Computed values

Compound; Space group; Case; Theory; Remark; Result
amorphous InGaZnO4; -; O atom (bonded to 3 Ga at 1.87 to 2.05 Å), defect-free, quenched sample 3; DFT (r2SCAN); "such values missed their lab check; a learned potential made the glass"; "quadrupole coupling C_Q of ¹⁷O 4.71 MHz; field-gradient asymmetry η 0.49"
elementary step Ru(CH3)Cl(CO)3* + * → RuCl(CO)3* + CH3* on Ru(0001); -; -; rev-vdW-DF2; "this method missed its lab check; no saddle, as the path falls straight to the products"; energy of the proposed path's top above the adsorbed reactant 0.26 eV
gas-phase reaction Sn(OEt)4 + NH3 → Sn(NH2)(OEt)3 + EtOH; -; -; PBE0-D3(BJ); not checked against measurements; "reaction enthalpy at 298 K 20.9 kJ/mol; reaction entropy at 298 K and 1 bar 36 J/(mol K)"
gas-phase dissociation BMe(OH) → BMe + OH; -; -; PBE0-D3(BJ)//ωB97X-D3(BJ); not checked against measurements; bond dissociation energy at 0 K 5.37 eV
monoclinic HfO2; No. 14; diffusion of interstitial aluminum, path: the lowest for long-range travel within one plane, charge +3; DFT (r2SCAN); not checked against measurements; "migration barrier at a hydrostatic volume change of -1.5% 2.372 eV; migration barrier at a hydrostatic volume change of +1.5% 2.366 eV; migration barrier at -2% biaxial strain in the (001) plane 2.532 eV; migration barrier at +2% biaxial strain in the (001) plane 2.166 eV; migration barrier at -1% strain under uniaxial stress along [100] 2.306 eV; migration barrier at +1% strain under uniaxial stress along [100] 2.451 eV"
clean (110) surface of rutile-phase TiO2 following HCl adsorption to a coverage of 5.2 molecules/nm²; -; periodic surface cell, 1.15 nm² in area; r²SCAN+rVV10; "a rebuilt layer, which a real surface needn't reach; sensitive to the slab's thickness"; "mean Bader charge (added H bonded to 1 O) 0.63 e; mean H-O bond length (added H bonded to 1 O) 0.981 Å"
w-Al0.75Sc0.25N with 18.8% Zr and 6.25% compensating vacancies on the cation sublattice; -; zero stress, one Al24Sc12Zr9N48 special quasirandom structure (SQS); DFT (PBEsol); the same calculation in r2SCAN+rVV10 missed its lab check; electromechanical coupling kt² 25.2 %
β-Si3N4(0001) with 6.0 OH/nm² and 6.0 NH/nm²; -; reaction N-H* + RuO4 → N-RuO3(OH)*, 1.50 nm² supercell, gas pressure 10 Pa; transition-state theory on rev-vdW-DF2//r²SCAN+rVV10; "this method missed its lab check on sticking probabilities; a lower path may exist; the slab has a lower form; with estimated vibrations"; log10 of the rate constant of the reaction from the adsorbed state in s⁻¹ (250 °C) -8.5
the reaction SiF2I2* → SiF2I* + I* on Si-terminated CoSi2(111); -; -; harmonic transition-state theory on RPBE//rev-vdW-DF2; -; "log10 of the backward rate constant in s⁻¹ (300 °C, per site at unit coverages) -1.9; log10 of the reaction probability per collision from the gas (300 °C) -12.8"
surface V_Si on ZrSi(010) (CrB prototype, Si termination); -; bulk-terminated, minimum-surface-energy termination; DFT (r2SCAN); this method missed its lab check on pure metals' adatoms; "migration barrier (along [001]) 2.03 eV; activation energy of diffusion, formation plus migration (along [001], stoichiometric crystal at 300 °C) 3.53 eV; migration barrier (across [001]) 2.26 eV; activation energy of diffusion, formation plus migration (across [001], stoichiometric crystal at 300 °C) 3.76 eV"
Cl loss from SiCl3* to give SiCl2* and Cl* on the Si-terminated (210) facet of TiSi (axis convention b < c < a); -; -; harmonic transition-state theory on rev-vdW-DF2; this method missed its lab check on barriers; "log10 of the forward rate constant in s⁻¹ (200 °C) 11.6; log10 of the forward rate constant in s⁻¹ (300 °C) 11.8; log10 of the forward rate constant in s⁻¹ (400 °C) 12.0; log10 of the backward rate constant in s⁻¹ (300 °C, per site at unit coverages) 10.2"
isolated neutral Cs–Os atom pair; -; lowest-energy state found, zero impact parameter, as a function of c.m. collision energy; scalar-relativistic ωB97M-V; not checked against measurements; "distance of closest approach (at 300 eV) 1.022 Å; distance of closest approach (at 1000 eV) 0.766 Å; distance of closest approach (at 3000 eV) 0.564 Å"
clean W(110); -; ordered monolayer of the alkyne C20H38 (R-C≡CH → RCC* + ½ H2, R = octadecyl), coverage 4.72 molecules nm⁻², 1 per surface cell; rev-vdW-DF2; this kind of calculation missed its lab check; monolayer thickness (from the uncoated surface's top atom to the molecules', not counting H) 20.9 Å
pair of bare Ru(0001) and, as its reference, amorphous SiO2 with 4.1 OH/nm²; -; "initial uptake of (benzene)(1,3-cyclohexadiene)ruthenium after the inhibitor bis(dimethylamino)dimethylsilane (100 Pa; a layer with a one-molecule gap in each cell wherever it stays), precursor gas at 10 Pa"; transition-state theory on optB88-vdW//r²SCAN+rVV10 (no better than guessing on published processes); "r2SCAN+rVV10 missed its lab check on sticking probabilities; first steps on ideal surfaces, not a film's selectivity; one patch of a glass that a learned potential made; the limits are for a further step that takes 1 s or no time; the slab has a lower form; this approach missed its lab check on selectivity; uptake on Ru(0001) may be too high; uptake on SiO2 is rough"; "lower limit of log10 of the uptake rate on Ru(0001) over that on SiO2 (350 °C) 12.6; upper limit of log10 of the uptake rate on Ru(0001) over that on SiO2 (350 °C) 15.4"
gas-phase formation of Al(CH3)2I and HCl from Al(CH3)2Cl and HI by protonolysis; -; -; ωB97M-V//ωB97X-D3(BJ); -; "reaction enthalpy at 298 K 14.6 kJ/mol; Gibbs energy of reaction at 100 °C and 1 bar 15.1 kJ/mol; Gibbs energy of reaction at 200 °C and 1 bar 15.3 kJ/mol; Gibbs energy of reaction at 300 °C and 1 bar 15.5 kJ/mol; Gibbs energy of reaction at 400 °C and 1 bar 15.7 kJ/mol"
adsorbed CH3CC on Al/Co-terminated CoAl(110); -; -; rev-vdW-DF2; this method missed its lab check; formation energy (against CH4(g) and H2(g)) 2.77 eV